First-principles data

[DD-r2SCANH] BaHf2O5 (C2/m), Pb-on-Ba substitution (12-fold site), 1 out of 6: theoretical widest gap near the Fermi level = 6.324 eV, theoretical gap between filled and empty levels = 6.324 eV
[B1WC] WSi2O6 (C2/c), Fe-on-W substitution, 1 out of 4 (remark: doubtful: a hybrid seldom loses a moment, so this one has probably kept a false state from its start): theoretical widest gap near the Fermi level = 0.806 eV, theoretical gap between filled and empty levels = 0.806 eV, net spin moment of the cell = 0.001 μB, largest spin moment on one atom = 0.045 μB
[r2SCAN+rVV10] Sc4InAlN6 (Pm), neutral Sc-site vacancy (site 1 of 4), 24-atom host supercell: theoretical widest gap near the Fermi level = 1.792 eV, theoretical gap between filled and empty levels = 0.000 eV
[DD-r2SCANH] MgCdZn2O4 (Cmmm), neutral Mg-on-Zn antisite, 32-atom cell: theoretical widest gap near the Fermi level = 3.756 eV, theoretical gap between filled and empty levels = 3.756 eV
[mTASK] langasite-type Ca3Al3Si2NbO14: theoretical widest gap near the Fermi level = 5.347 eV, theoretical gap between filled and empty levels = 5.347 eV
[r²SCAN] scheelite-type YVO4, Ta-on-vanadium substitution, 1 out of 4: theoretical widest gap near the Fermi level = 3.230 eV, theoretical gap between filled and empty levels = 3.230 eV; vs expt.: undoped YVO4 (I41/amd): band gap = 3.8 eV
[rVV10] Mn2Cl2BrI (Cm), Cu-on-Mn substitution (next to 3 Br and 3 Cl), 1 out of 8 (remark: doubtful: the moment doesn't fit the electron count, so bands are partly filled on this k-mesh): theoretical widest gap near the Fermi level = 0.917 eV, theoretical gap between filled and empty levels = 0.000 eV
[HSE] α-NiMoO4, Co-on-Mo substitution (site 2 of 2), 1 out of 4: theoretical widest gap near the Fermi level = 1.549 eV, theoretical gap between filled and empty levels = 1.549 eV, net spin moment of the cell = 11 μB, largest spin moment on one atom = 2.211 μB; vs expt.: undoped NiMoO4 (C2/m): band gap = 2.2 eV
[HSE] BaSr2AlO4F (I4/mcm), Cd-on-Sr substitution, 1 out of 8: theoretical widest gap near the Fermi level = 4.727 eV, theoretical gap between filled and empty levels = 4.727 eV
[SCAN0] ScGeSb3Te7 (P3m1), neutral Te-site vacancy (site 4 of 7), 36-atom host supercell: theoretical widest gap near the Fermi level = 1.329 eV, theoretical gap between filled and empty levels = 1.329 eV
[optB88-vdW] NaZnP (P63/mmc): theoretical widest gap near the Fermi level = 1.212 eV, theoretical gap between filled and empty levels = 1.212 eV
[r²SCAN] Ga8P7As (R3), neutral P-site vacancy (site 1 of 3), 32-atom host supercell: theoretical widest gap near the Fermi level = 0.284 eV, theoretical gap between filled and empty levels = 0.000 eV